DFT results

Crystal, Case, Method, Remark, "Core-level C 1s binding energy (from the vacuum level of the adsorbate-free surface, calibrated to one measured line) [eV]"
non-crystalline SiO2 carrying 4.1 OH per nm² of surface, "C atom (in C6H14NSi; bonded to 3 H and Si; one of 2 alike) of the adsorbed product of the step O-H* + SiMe3(NC4H8) → O-SiMe2(NC4H8)* + CH4, at a coverage of 0.69/nm²", PBEsol ΔSCF on r2SCAN+rVV10 geometries, "its lab check passed, but had no case like this; one small patch, and a learned potential made the glass; the surface is metastable, as it has a lower form; the product may have lower forms", 289.92